First-principles data

| crystal | case | functional | remark | O 1s core-level binding energy shift relative to the O average in the defect-free film [eV] |
|---|---|---|---|---|
| amorphous InGaZnO4 | O atom (of a hydroxyl; neighbours Ga at 1.90 Å (which has 4 O), In at 2.29 Å (5 O); H at 0.985 Å; 0.98 Å from the defect) at interstitial H (charge +1; as a hydroxyl; nearest metals Ga at 2.4 Å, Zn at 2.5 Å, In at 2.7 Å, Ga at 2.8 Å and In at 3.1 Å) | r²SCAN ΔSCF | a learned potential made the glass; without the cell's charged background, about 0.2 eV higher per unit of positive charge | 1.16 |